Calculated properties

Formula	Symmetry	System	experiment	Theory	Remark	Result
Cu<sub>2</sub>PS<sub>4</sub>	#121	+2.4% biaxial strain in the (001) plane	-	r2SCAN	-	atomic volume 19.6 Å³/atom
LiCd2GaO4	I-42m	-	-	PBEsol	-	calculated band gap E<sub>g</sub> 0.95 eV
RhWTi<sub>2</sub>	#123	-	-	OFR2	-	DOS within ~0.2 eV of E<sub>F</sub> 0.636 states/eV per atom; mean magnitude of the group velocity on the Fermi surface 3.782 10⁵ m/s
ordered GaAs<sub>0.25</sub>P<sub>0.25</sub>Sb<sub>0.5</sub>	#82	+1% uniaxial strain along [100]	-	PBEsol	without LO-TO splitting	highest Γ-point phonon frequency 338 cm⁻¹
Li2CuGaF6	C2/m	-	-	r²SCAN+D4	without LO-TO splitting	highest Γ-point phonon frequency 577 cm⁻¹
Al<sub>3</sub>B<sub>2</sub>As<sub>5</sub>	#160	+2.4% biaxial strain in the (10-10) plane	-	HSE06	-	calculated minimum direct band gap 1.098 eV; strain energy 13.80 meV/atom; mean in-plane normal stress in the tension-positive convention 4.665 GPa
ZnPt<sub>2</sub>ScLa	#119	-3% biaxial strain in the (001) plane	-	PET-OMAD-S (machine-learned potential)	-	atomic volume 19.8 Å³/atom
Sr2PbSnO6	P21/c	-	-	HSE06	without LO-TO splitting	highest Γ-point phonon frequency 697 cm⁻¹
TiCu<sub>2</sub>Ag<sub>2</sub>Te<sub>4</sub>	#121	-	-	HSE06	-	atomic volume 27.1 Å³/atom
AuV<sub>2</sub>	#12	-	-	r2SCAN	-	DOS within ~0.2 eV of E<sub>F</sub> 0.941 states/eV per atom
SrMnIrP2	I-4m2	-	-	PET-OMat-S (machine-learned potential)	-	E<sub>f</sub> -0.85 eV per atom
RbVOBrCl3	P1	-	-	r2SCAN	doubtful	ε<sub>∞</sub> (isotropic average) 3.434; mean long-wavelength refractive index 1.853
Mg<sub>4</sub>SrRb	#216	-	-	LDA	doubtful	DOS within ~0.2 eV of E<sub>F</sub> 0.800 states/eV per atom
Al<sub>4</sub>CuCaGe<sub>2</sub>	#166	-	-	r²SCAN+rVV10+SOC	-	DOS within ~0.2 eV of E<sub>F</sub> 0.192 states/eV per atom
Au<sub>4</sub>V	#139	+3% biaxial strain in the (001) plane	-	PBEsol	-	DOS within ~0.2 eV of E<sub>F</sub> 0.644 states/eV per atom; strain energy 12.37 meV/atom; mean in-plane normal stress in the tension-positive convention 3.523 GPa
ordered GaAs<sub>0.75</sub>Sb<sub>0.25</sub>	#115	-	GaAs0.75Sb0.25 (alloy, F-43m): band gap = 1.08 eV (film, 300 K, photoemission)	HSE06	-	calculated band gap E<sub>g</sub> 1.00 eV